| Compound | Space group | Case | Method | Electron affinity (EA) [eV] |
|---|---|---|---|---|
| CsThS2F | P21/m | (010) surface, 8.4 Å film | v2-sregTM | 2.19 |